First-principles data

When SrAuSn₄ intermetallic (space group Cmcm) is calculated with r2SCAN meta-GGA, the 5d-projected electron count per Au site in the occupied bands is 9.6, the mean energy of the filled gold 5d states measured from the Fermi level is -5.32 eV, the 5s-projected electron count per Sn site in the occupied bands is 1.6, the mean energy of the filled tin 5s states measured from the Fermi level is -6.98 eV, the 5p-projected electron count per Sn site in the occupied bands is 2.7 and the mean energy of the filled tin 5p states measured from the Fermi level is -2.82 eV.